Compound  System  Functional  Remark  Result
gaseous RhCl(NH2)  name: amidochlororhodium  binary-encounter-Bethe (BEB) theory on Hartree-Fock orbitals with an ωB97M-V threshold  not checked against measurements; Hartree-Fock's electronic state may differ from DFT's; a ground state's spin is unsure  electron-impact total ionization cross section (TICS) at 70 eV 11.0 Å²; electron-impact total ionization cross section (TICS) at 100 eV 10.8 Å²; electron-impact total ionization cross section (TICS) at 200 eV 8.81 Å²; electron-impact total ionization cross section (TICS) at 500 eV 5.29 Å²; electron-impact total ionization cross section (TICS) at 1000 eV 3.24 Å²
Au_ad on free-standing ML h-BN  -  dielectric-dependent range-separated hybrid r2SCAN  such values missed their lab check  trap level E_t − E_v (0/+) 1.53 eV; vacuum-aligned ε(+1/0) -6.32 eV; acceptor ionization energy (-/0) 4.89 eV; vacuum-aligned ε(0/-1) -2.96 eV